Calculations on CuLuCaS₃ [Cmcm] with HSEsol yield a net spin moment of 0.00 μ_B/atom.